Computed values

rutile GeO2, Au_Ge defect, in its lowest form at each charge
functional: DD-r²SCAN
remark: not checked against measurements
lowest principal value of the elastic dipole tensor for q = +1, E_F = E_VBM (positive = expansive): 6.5 eV
intermediate principal double-force moment of the defect (elastic dipole, positive = expansive), charge +1, Fermi level at the top of the valence band: 9.7 eV
maximum principal elastic dipole, charge +1, E_F − E_VBM = 0 (positive for expansion): 15.2 eV

HfS2 (P-3m1) with Re on 4.17% of the Hf sites (6.2×10²⁰ cm⁻³), bulk layered crystal, periodic array of neutral dopants, at the undoped r2SCAN+rVV10 lattice, no spin-orbit coupling
functional: LAK on r²SCAN+rVV10 geometries
remark: not checked against measurements
doping-induced valence band edge shift (aligned at the host cores): 0.000 eV
unfolded spectral weight of the valence band maximum: 99 %
Re character at the top of the valence band: 0.3 %
VB edge exchange splitting (minority spin minus majority spin): 0.009 eV
shift of the conduction band minimum on doping, referenced to the host atomic cores: -0.013 eV
spectral weight retained by the conduction band edge: 75 %

interstitial O near the interface of amorphous Al2O3 on β-Ga2O3(-201), 0.7 Å into the β-Ga2O3 from interface 1, bonded to 1 Al + 1 Ga + 1 O at charge +1, bonded to 3 Al at charge -2, Fermi level at the VBM of β-Ga2O3, against O2 molecules
functional: HISS
remark: one site in one model; the defect moves or rebonds away from this site; its depth differs with its charge; not checked against measurements
formation energy (q = -1): 5.83 eV
formation energy (q = -2): 9.31 eV

reaction Ru(MeCp)2* → Ru(cyclo[C(CH2)CHCHCHCH])(MeCp)* + H* on Ru(0001) precovered with 7.5 NH per nm², 1.59 nm² cell
functional: r²SCAN+rVV10//rev-vdW-DF2
remark: the same calculation in rev-vdW-DF2 missed its lab check on clean surfaces' barriers; the layer has a lower arrangement that the search missed; any barrier to entering the layer is left out
E_TS − E(gas-phase reactant): -0.37 eV

gaseous TiI2, name: titanium diiodide
functional: G0W0@ωB97X-D3(BJ)//ωB97X-D3(BJ)
remark: not checked against measurements
negative of the energy of occupied level 7 relative to vacuum, counted from the highest, degenerate levels grouped: 11.8 eV
negative of the energy of occupied level 8 relative to vacuum, counted from the highest, degenerate levels grouped: 20.7 eV

Co at the coincidence interface of Ir(111) with β-Si3N4(0001), one solute atom per 1.60 nm², matched at 25:3 surface cells, rotated by 30°, Si3N4 strained by 3.2% and 3.2%
functional: r2SCAN meta-GGA
remark: not checked against measurements; an idealized interface, with no sites tried inside the Si3N4; the fracture surfaces are metastable; includes a transfer of charge that parted faces wouldn't have
solute segregation energy to the free Si3N4 fracture surface relative to a substitutional site in bulk Ir (negative if bound): 0.43 eV

amorphous SnO2, reaction Sn-O + NH3 → Sn-NH2 + H-O of one molecule with one Sn-O bond, at one 2.01 Å bond picked for a low transition state, with the attacked Sn bonded to 6 O, and the leaving O to 3 Sn at angles of 132° and 138° to the bond
functional: transition-state theory on r²SCAN+rVV10
remark: not checked against measurements; a learned potential made the glass; other bonds change too; the search is unsure in glasses with a metal; includes the molecule's move from another atom, where it may react more easily; the attacked bond doesn't fully break; no tunnelling or back reaction
log10 of the rate constant in s⁻¹ from the pre-reaction complex at 400 °C: 10.0
log10 of the rate constant in s⁻¹ from the pre-reaction complex at 900 °C: 11.2

Ni2Al3 (P-3m1), platinum diffusion via vacancies, on Ni's site, paired with a vacancy of Ni
functional: optB86b-vdW on r²SCAN geometries
remark: not checked against measurements
E_b(solute–vacancy), with E_b > 0 for attraction: 0.09 eV

GaAs (F-43m), Ge substituting for Ga at the Ga-core 60° perfect dislocation, Burgers vector 1/2⟨110⟩, line along ⟨110⟩, glide plane (111), core structure: glide set, with a 5/7 ring and a single period, one defect per 16.0 Å of line
functional: r2SCAN meta-GGA
Ge nearest-neighbour distance at the dislocation core (q = -1): 2.42 Å
Löwdin atomic charge of Ge at the dislocation core (defect charge state -1): 0.03 e
distance of the lowest-energy site from the dislocation core centre, charge state -1: 1.0 Å
excess Voronoi volume of its most stable site in the clean dislocation core, for charge state -1: 16.6 %

4H-SiC, O_C–V_C complex, on the hexagonal site of C and the quasi-cubic site of C, net spin 1 μB at charge +1 and 0 μB at charge 0
functional: DD-r²SCAN + one-dimensional multiphonon theory with HSE06 coupling
remark: other routes probably dominate; such values missed their lab check badly, and real capture can be far faster
direct NMP electron capture cross section, 300 K, charge state +1: 8.9e-20 cm²

bare Pt(111) surface, N atom (in H3N2; bonded to H and N, and to 2 Pt of the surface) of the adsorbed product of the step N2H4 → NHNH2* + H* (N2H4 dissociates at a bond to H), coverage 0.94 per nm²
functional: r²SCAN on r²SCAN+rVV10 geometries
remark: the program warned about the relaxation's electronic state; the product may have lower forms
Bader effective charge of nitrogen in the ground state: -0.65 e
net Bader charge of the core-ionized nitrogen atom, core-hole charge included: -0.79 e
adsorbate's uptake of Bader electrons in response to core ionisation (overstates the charge transfer): 0.75

ZrSi2 (Cmcm), Ta migration by the vacancy mechanism, on Zr's site, paired with a vacancy of Zr, axes c < a < b
functional: RPBE on r²SCAN geometries
remark: the same calculation in r2SCAN missed its lab check
E_a for diffusion at constant c_v: 4.72 eV

Ta2N (P-31m), dissolved Cr, rich limits set by the pure elements or spontaneous vacancies, ignoring other compounds
functional: RPBE on r²SCAN geometries
remark: not checked against measurements
equilibrium interstitial diffusion activation energy Q in the Ta-rich limit, measured from its lowest-energy site: 5.65 eV
equilibrium interstitial diffusion activation energy Q in the N-rich limit, measured from its lowest-energy site: 6.83 eV

monoclinic ZrO2, Ca_Zr–Ge_Zr complex, charge -2, atom: O with 1 Ge at 1.82 Å, 1 Zr at 2.10 Å and 1 Ca at 2.34 Å, 1.8 Å from the defect
functional: HSE06 ΔSCF on r²SCAN geometries
remark: such values missed their lab check
O 1s binding energy shift with respect to the corresponding site in the pristine bulk: -0.57 eV
O 1s XPS chemical shift vs. the mean of all oxygen sites in the defect-free crystal: -0.82 eV

SiO2 on the (0001) and (000-1) surfaces of 4H-SiC, C atom (bonded to 1 H at 1.08 Å and 3 Si at 1.89 to 2.13 Å; 3.1 Å from the defect's centre; 0.5 Å into the amorphous SiO2 from the interface at the Si face (0001) of 4H-SiC) at interstitial H (charge -1; 0.6 Å into the amorphous SiO2 from the interface at the Si face (0001) of 4H-SiC) in a stack
functional: HSE06 hybrid DFT
remark: one small model of the interface; atoms move off their sites
ground-state IAO charge of C: -0.94 e

exit-channel complex of the gas-phase AlF3 + SiCl(CH3)3 → AlClF2 + SiF(CH3)3 ligand exchange, singlet
functional: r²SCAN-D4//ωB97X-D3(BJ)
remark: not checked against measurements
ΔH_298 with respect to the isolated reactants: -125.0 kJ/mol

beta-Si3N4, Pd_Si defect, charge +1, spin 1/2, about Cs symmetry, nucleus: Si with 4 N at 1.71 to 1.75 Å, 3.13 Å from the atom with the most spin
functional: r²SCAN on HSE06 geometries
remark: the isotropic part lacks core polarization
²⁹Si Fermi contact term: -5.94 MHz
²⁹Si anisotropic hyperfine parameter b (with A∥ = a + 2b): -1.28 MHz

OH-terminated a-SiO2, 4.1 OH/nm², etch step (*O)2SiF2 + HF(g) + NH3(g) → (*O)SiF3 + *OH + NH3(g) (HF breaking the Si-O back bond, with NH3 as the proton's relay; once the site has reacted with 1 HF), at a site where one Si atom starts bonded to F at 1.57, F at 1.57, O at 1.61, O at 1.61 Å, 1.45 nm² cell
functional: ωB97M-V//r²SCAN+rVV10 with a CCSD(T) cluster correction
remark: not checked against measurements; a better way to the gas may need less; one patch of a glass that a learned potential made; one site of one small amorphous model; the surface is metastable, as it has a lower form
reaction energy of the product desorption step: 0.67 eV

protolytic cleavage of a ligand from RuCl4 by (CH3)2NNH2 yielding Ru(CH3N(CH3)NH)Cl3 and HCl in the gas phase
functional: CCSD(T)//ωB97X-D3(BJ)
remark: the same calculation in ωB97M-V missed its lab check on activation energies; the saddle lies below the separated products; a ground state's spin is unsure; its basis overbinds saddles with such heavy atoms, so the barrier is probably too low
Δ‡H at 298 K (singlet PES, referenced to separated reactants): -89.4 kJ/mol

vacancy-compensated Tb-doped Pca2₁ HfO2, Tb on 6.25% of cation sites and vacancies on 1.56% of O sites, stress-free, one quasi-random Hf30Tb2O63 cell
functional: DFT-LDA
remark: not checked against measurements
tr(ε_∞)/3: 5.10

In-Ga-Zn oxide (amorphous, 1:4:1 metal atomic ratio), O atom (of a hydroxyl; neighbours Ga at 1.91 Å (which has 5 O), Ga at 1.95 Å (5 O); H at 0.980 Å; 0.98 Å from the defect) at interstitial H (charge -1; as a hydroxyl; nearest metals Ga at 2.4 Å, Ga at 2.6 Å, Zn at 2.7 Å, Ga at 2.8 Å and In at 3.0 Å)
functional: r2SCAN meta-GGA
remark: such values missed their lab check; a learned potential made the glass; it may ionize in a larger cell; metals trap two of the electrons, and in HSE06 such forms are almost never as stable as charge +1
NQCC C_Q for ¹⁷O: 7.40 MHz
asymmetry η_Q of the quadrupole coupling tensor: 0.58

uncovered β-Ga2O3 (010) surface, ordered monolayer of the thiol C8H18S (R-SH → RS* + H*, R = octyl, H* on a surface anion), 4.37 molecules per nm², 3 per cell
functional: rev-vdW-DF2
remark: not checked against measurements; the uncoated surface has a lower, rebuilt form
energy change per molecule on reaction of the gas with the uncoated surface (negative if energy is released): -2.49 eV
ΔE_rxn per unit area (vs uncoated surface + gas, negative if exothermic): -10.9 eV/nm²

the reaction RuCl4* → RuCl3* + Cl* on Al/Ru-terminated RuAl(110)
functional: RPBE//rev-vdW-DF2
remark: this method puts whole depositions too far uphill
ΔE_r (each adsorbed species calculated separately): 0.44 eV

benzene adsorbed on Si(111), with one H on each top Si atom, coverage 0.87 per nm², intact
functional: rev-vdW-DF2//r²SCAN+rVV10
remark: not checked against measurements
adsorption energy E_ads (negative = exothermic): -0.33 eV

Hf(N(CH3)2)4 + CH3OH → Hf(N(CH3)2)3(CH3O) + HN(CH3)2 (gas phase)
functional: ωB97X-D3(BJ)
ΔS of reaction at 1 bar and 298 K: 15.0 J/(mol K)
ΣZPE(products) − ΣZPE(reactants): 3.7 kJ/mol

reaction Ti(CH3)2Cp2* → Ti(cyclo[CCHCHCHCH])(CH3)2(Cp)* + H* on Si-terminated C54-TiSi2(111) precovered with 2.8 (Cp) per nm², 1.82 nm² cell
functional: r²SCAN+rVV10//rev-vdW-DF2
remark: the same calculation in rev-vdW-DF2 missed its lab check on clean surfaces' barriers; the surface itself rearranges
forward activation barrier from the adsorbed reactant: 1.67 eV
E_TS − E(gas-phase reactant): 0.82 eV
transition-state destabilization relative to the clean surface, both energies referenced to the gas (positive = less stable): 0.43 eV

bare Ta(110), ordered monolayer of the alcohol C12H26O (R-OH → RO* + ½ H2, R = dodecyl), 3.72 molecules per nm², 2 per cell
functional: rev-vdW-DF2
remark: this kind of calculation missed its lab check; such tilts were far too large
mean chain tilt from the substrate normal: 50.5 °

PH3 on GaN(10-10) capped by one F per surface Ga and one H per surface N, coverage 1.01 per nm², intact
functional: r²SCAN+rVV10
adsorption-induced deformation energy of the surface: 0.02 eV
deformation energy of the adsorbate: 0.01 eV
interaction energy of the deformed adsorbate and surface: -0.47 eV
E_ads,nl (nonlocal dispersion part of the adsorption energy): -0.15 eV
adsorption-induced change in zero-point energy: 0.04 eV
highest harmonic vibrational frequency of the adsorbate: 2445 cm^-1

ferroelectric LiNbO3, Re_Li defect
functional: HSE06 hybrid DFT
r_min(Re–O), charge state q = +6: 1.78 Å
distance of the Re atom from the lattice site, charge +6: 0.14 Å
r_min(Re–O), charge state q = +5: 1.76 Å
distance of the Re atom from the lattice site, charge +5: 0.16 Å
r_min(Re–O), charge state q = +4: 1.86 Å
distance of the Re atom from the lattice site, charge +4: 0.18 Å

the aqueous equilibrium [Ce(H2O)8]³⁺ + C5H8NO2⁻ ⇌ [Ce(C5H8NO2)(H2O)7]²⁺ + H2O, ligand, in any protonation state: L-prolinate
functional: LC-ωPBE-D3(BJ)/SMD//B3LYP-D4 with no outer waters
remark: the same calculation in ωB97M-V/SMD missed its lab check; the method's mean absolute error on like measurements is 10.4 log units
common logarithm of the equilibrium binding constant at 25 °C: 8.3

NH3-promoted Si–N hydrolysis of the silicon nitride model cluster Si(OH)2F-NHSiH3 in water, 3 further explicit waters, etchant at 1 mol/L, associative path
functional: ωB97M-V/SMD//B3LYP-D4
remark: this method missed its lab check
G(product complex) − G(separated reactants) at 25 °C: -20.2 kJ/mol

second intermediate in the aqueous cleavage of the Si-O bond of SiF3-OHf(OH)3 (a cluster model of a silicate of Hf) by HF2⁻, 3 further explicit waters, etchant at 1 mol/L, associative path; at this point: adduct
functional: B3LYP-D4/C-PCM
Si-O bond distance (bond to the leaving group): 1.703 Å